Computed values

Task: estimate the r2SCAN+D3(BJ)-ATM+SOC result for the (110) Ru3B surface (space group No. 63) (13.3 Å thick).
Answer: work function 4.4 eV

Q: What does PBEsol+SOC give for the (100) CePd2Si2 surface (space group No. 139) (8.3 Å thick)?
A: The work function is 4.0 eV.